DFT results

Q: What does r2SCAN+rVV10 give for MnGeSe3 in R-3?
A: The d(log moment)/d(log volume) is 0.21 and the hydrostatic bulk modulus is 30.4 GPa.

Task: estimate the r2SCAN result for Hf3Co2In3 in P-62m.
Answer: d(log moment)/d(log volume) 2.01 and hydrostatic bulk modulus 122 GPa

Task: estimate the r2SCAN+rVV10 result for Sr3GaO in Pm-3m.
Answer: d(log moment)/d(log volume) 0.71 and hydrostatic bulk modulus 45.1 GPa

Task: estimate the r2SCAN result for Sc3MnPd12 in P4/mmm.
Answer: d(log moment)/d(log volume) 0.30 and hydrostatic bulk modulus 159 GPa